Simulation summary

[r2SCAN+rVV10] hydroxylated α-cristobalite SiO2(101) (single silanols, 4.9 OH/nm²), reaction O-Ta(NMe2)4* + N2H4 → O-Ta(NMe2)3(NHNH2)* + HNMe2 (co-reactant's ligand exchange; following O-H* + Ta(NMe2)5 → O-Ta(NMe2)4* + HNMe2; the grafted Ta is bonded to one O of the surface), 1.63 nm² supercell (remark: this method missed its lab check on barriers; a barrierless path may exist; a higher saddle may lie on the way; the saddle covers only a later part of the step; the saddle covers only part of the step): reverse barrier from the adsorbed products = 0.10 eV
[DFT-r2SCAN] ferroelectric LiTaO3 (R3c), interstitial Ag (remark: a lower state may be missing; the spin is unsure): number of unpaired spins in charge state 0 = 1
[HSE06-D3(BJ)//r2SCAN+rVV10] Ge(111), with one H on each top Ge atom, etch step (*Ge)2Ge(OH)2 + H2O(g) → (*Ge)Ge(OH)3 + *GeH (H2O breaking the Ge-Ge back bond; once the site has reacted with 1 H2O), 1.25 nm² cell (remark: not checked against measurements): energy of adsorption before reaction (negative = favourable) = -0.46 eV, energy of reaction (infinitely separated reactants to product) = 0.31 eV
[r2SCAN on r2SCAN+rVV10 geometries] amorphous In2O3, reaction In-O + NH3 → In-NH2 + H-O of one molecule with one In-O bond, at one 2.24 Å bond picked as typical, with the attacked In bonded to 6 O, and the leaving O to 4 In at angles of 99°, 100° and 103° to the bond (remark: the same calculation in r2SCAN+rVV10 missed its lab check on reaction energies; a learned potential made the glass; other bonds change too; the search is unsure in glasses with a metal; the attacked bond doesn't fully break; includes a lasting rearrangement of the glass): ΔrE relative to the infinitely separated molecule and glass, negative if exoergic = 2.04 eV
[DFT-HSE06] baddeleyite (zirconia), Al(Zr)-F(i) associate, charge -1, spin 1/2, about C1 symmetry, nucleus: O with 1 O at 2.07 Å and 3 Zr at 2.21 to 2.26 Å, part of the defect and with the most spin (remark: this charge is never the stable one): atomic p spin population ρp (PAW sphere) = 0.530 electrons
[DFT-r2SCAN] amorphous InGaZnO4 generated with a cooling rate of 270 K/ps, O atom (neighbours Ga at 1.82 Å (which has 4 O), In at 2.12 Å (4 O), In at 2.18 Å (6 O), In at 2.47 Å (5 O); 3.09 Å from the defect) at an O vacancy holding one H (charge 0; as H on metal; the missing O was bonded to 2 In, 1 Ga and 1 Zn; nearest metals In at 2.1 Å, Zn at 2.2 Å, In at 2.3 Å, Ga at 3.2 Å and Ga at 3.4 Å) (remark: a learned potential made the glass; it may ionize in a larger cell; this form is never the stable one in HSE06): l = 0 component of the spin population in the atom's PAW augmentation sphere = 0.009 electrons, p-electron spin moment of the atom within its PAW sphere = 0.043 electrons
[LAK with a full core hole on r2SCAN geometries] a-InGaO (In:Ga = 2:1), O atom (neighbours Ga at 1.84 Å (which has 4 O), In at 2.06 Å (5 O), In at 2.10 Å (6 O)), no defects, quench no. 8, restructured to lower energy, spectral broadening 1 eV, energy calibration based on the experimental peak position of ZnO (remark: not checked against measurements; a learned potential made the glass): O K-edge XAS peak cross-section (1st of 2 peaks) = 0.71 Mb, maximum cross-section σ_max of O K-edge absorption peak 2 of 2 = 1.11 Mb
[DFT-r2SCAN] a-GaZnO (Ga:Zn = 2:1), O atom (bonded to 1 Ga and 3 Zn; 3.35 Å from the defect) at interstitial H (charge -1; as H on metal; nearest metals Ga at 1.6 Å, Zn at 2.5 Å, Zn at 3.0 Å, Zn at 3.1 Å and Zn at 3.2 Å) (remark: not checked against measurements; a learned potential made the glass; usually not the lowest form at this charge; without the cell's charged background, about 0.2 eV higher per unit of positive charge; with the core hole its sign may differ): O 1s binding energy shift in the initial-state approximation, relative to the O mean in the pristine film = 0.47 eV, O 1s binding energy shift without final-state effects, relative to the same atom in the absence of the defect = 0.08 eV